First-principles data

| crystal | space group | system | functional | remark | result | measured |
|---|---|---|---|---|---|---|
| B3 aluminium phosphide | - | - | GFN1-xTB (tight binding) | - | average volume per atom 21.5 Å³ per atom | - |
| ScB12 (scandium dodecaboride) | Fm-3m, #225 | (001) slab, 7.4 Å thin film | PBEsol | - | calculated energy gap 0.00 eV | bulk ScB12 (phase not stated): band gap 0 eV (a metal, no gap) |
| In2AlAs3 | I-4m2 | (100) surface, 6.3 Å film | optB88-vdW | - | electron affinity (EA) 4.60 eV | - |
| Mo4S3Se3Te2 | P3m1, #156 | point defect Sb_Mo (site 2 of 4), 8.33% Sb substitution | optB88-vdW | doubtful: the moment doesn't fit the electron count, so bands are partly filled on this k-mesh | total magnetic moment per cell 0.638 Bohr magnetons; largest single-site spin moment (m_max) 0.250 Bohr magnetons | - |
| Cu2PdSn (010) | P21/m, #11 | 4.4 Å thin film | PBEsol | - | WF 4.62 eV | - |
| HfZr2TiN4 | P2/m | Pb substituting for Zr (site 2 of 2), 1 in 8 | r2SCAN+rVV10 | doubtful: it includes the strain energy of another functional's geometry | substitution energy 7.61 eV | - |
| BiSbTe3 | - | neutral point defect V_Te (next to 2 Bi and 1 Sb) in a sheet, 20 atoms per supercell, pure elements as reference | PBEsol | - | energy of formation 1.26 eV | - |
| Mg2ZnO3 (10-10) | P-3m1, #164 | 5.2 Å thin film | PBE+rVV10L | doubtful: it includes the strain energy of another functional's geometry | surface formation energy 2.40 J/m² | - |
| Pd | Fm-3m | - | LDA | - | Fermi velocity averaged over the Fermi surface 3.036 10⁵ m/s | - |
| Y2Se3 | - | neutral Se vacancy (6-fold site) in a sheet, 35-atom cell, Y-rich | vdW-DF-C09 | doubtful: it includes the strain energy of another functional's geometry | energy of formation 1.70 eV | - |
| Mg2SnSiO6 | R3, #146 | - | HSE06 | - | calculated maximum bandgap in the neighbourhood of the Fermi energy 5.474 eV; calculated energy gap between occupied and unoccupied states 5.474 eV | - |
| rock-salt aluminium nitride | - | - | PBE | - | calculated energy gap 4.69 eV | AlN (phase not stated): band gap 6.2 eV (extrapolated to 0 K, Varshni fit) |